Calculated properties

r2SCAN+rVV10 gives a surface O atom (bonded to 3 Zn, and to Si of the adsorbate; 1.5 Å below the adsorbate-free surface's top heavy atom) beside intact adsorbed SiH2I2 on bare a-InGaZnO4 surface (at a coverage of 0.86/nm²) (remark: one small patch, and a learned potential made the glass; at best metastable, as a reacted form is lower) a shortest bond length O-Zn of 2.04 Å, a longest bond length O-Zn of 2.16 Å and a bond length O-Si (to the adsorbate) of 1.67 Å.
r2SCAN+rVV10 gives a surface O atom (bonded to 3 Zn, and to Ga of the adsorbate; level with the adsorbate-free surface's top heavy atom) beside the adsorbed product of the step O-H* + GaEt3 → O-GaEt2* + C2H6 on hydroxyl-covered wurtzite-type ZnO(0001) bearing 5.6 bridge-bonded OH groups per square nanometer (at a coverage of 0.92/nm²) (remark: the slab has an unscreened polarization field; the product may have lower forms) a shortest bond length O-Zn of 2.03 Å, a longest bond length O-Zn of 2.25 Å and a bond length O-Ga (to the adsorbate) of 1.89 Å.